Within ωB97M-V//ωB97X-D3(BJ), gaseous MnI(CO) (name: carbonyliodomanganese) (remark: not checked against measurements; spin-contaminated; probably a little low, as the bonds to iodine come out too short) is found to have an anion vertical electron detachment energy (VEDE) of 1.56 eV.
wurtzite Al0.67Sc0.33N with Gd on 2.08% of the cation sites (stress-free, one quasi-random Al31Sc16GdN48 cell, uniform polarization reversal through the layered hexagonal structure) was studied in HSE06 on r2SCAN+rVV10 geometries (remark: 4f levels left out), where its calculated E_gap (at the transition state) equals 2.73 eV.
Within transition-state theory on r2SCAN+rVV10, the reaction Si-C + H2O → Si-OH + H-C of one molecule with one Si-C bond in hydrogenated amorphous silicon carbonitride (a-SiCN:H, 39 at.% H, Si36N22C28H54 cell) (single typical site: bond length 1.89 Å, Si under attack with 3 N and 1 C neighbors, departing C with 2 H and 2 Si neighbors and angles to the bond of 107°, 110° and 115°) (remark: not checked against measurements; the glass is a bond-switching model; may be several orders of magnitude too high; no tunnelling or back reaction) is found to have a log10(k/s⁻¹) at 25 °C, with the molecule already next to the bond of -33.9 and a log₁₀ of the pseudo-first-order rate constant per bond in s⁻¹, in equilibrium with gas at 1 bar and 25 °C of -34.1.
Within rev-vdW-DF2, cyclo[CCCH2CH2CCHCH2CH]_ad + O_ad → cyclo[CCCH2CH2CCCH2CH]_ad + OH_ad on the (0001) surface of Ru is found to have a length of the breaking C-H bond in the transition state of 1.44 Å, a H-O bond length in the transition state (forming bond) of 1.26 Å, a modulus of the imaginary harmonic frequency of the transition structure on a rigid slab of 1503 cm⁻¹, a net charge on the adsorbate at the saddle point (Bader partitioning) of -1.63 e and a zero-point energy correction to the forward activation energy of -0.14 eV.
The reaction MoO2Cl2 → MoO2Cl* + Cl* at a full inhibitor layer of acetic acid (bound by AcOH → C2H3O2* + ½ H2; 6.7 per nm²) on Cu (111), bare (10 Pa gas pressure, 1.48 nm² cell) was studied in transition-state theory on r2SCAN+rVV10 (remark: not checked against measurements; from a constrained structure, not a true saddle; the inhibitors move aside, over an unknown barrier; the product can fall back, so it assumes a further step that takes 1 s; the top may be a constrained point on the way into the layer; with estimated vibrations), where its log10 of the net rate per site in s⁻¹ at 250 °C, ignoring competing reactions equals -3.8, its log10 of the net rate per site in s⁻¹ at 400 °C, ignoring competing reactions equals -5.8 and its log10 of the net rate per site in s⁻¹ at 550 °C, ignoring competing reactions equals -7.1.
An O atom (bonded to 2 In and 2 Ga at 1.89 to 2.24 Å) in indium gallium oxide (amorphous, 1 In per 2 Ga) (defect-free, melt-quenched sample 1) was studied in HSE06 on r2SCAN geometries (remark: such values missed their lab check; a learned potential made the glass), where its ¹⁷O quadrupolar coupling constant C_Q equals 3.18 MHz.
Within hybrid DFT (HSE06), a vacancy of O in monoclinic ZrO2 (space group P21/c) (charge -1, spin 1/2, on the O site with 4 Zr at a mean 2.21 Å, about C1 symmetry, nucleus: Zr with 6 O at 2.07 to 2.26 Å, 3.43 Å from the atom with the most spin) (remark: hardly checked against measurements for such a metal; the orbital term is left out, and may be large; the isotropic part lacks core polarization) is found to have a ⁹¹Zr dipolar hyperfine term T (A∥ = a_iso + 2T) of -4.59 MHz.
Within DD-PBE0 on HSE06 geometries, an O–P defect pair (O(i)–P(Si)) in low quartz (SiO2) (charge 0, spin 1/2, about C2 symmetry, nucleus: Si with 4 O at 1.61 to 1.62 Å, 3.26 Å from the atom with the most spin, mean of 2 alike) is found to have an atomic spin population (Voronoi partitioning) of 0.000 electrons.